First-principles data

r2SCAN gives Sr6CSeCl6 (space group P4/mmm, #123) a volume of 30.0 Å³ per atom.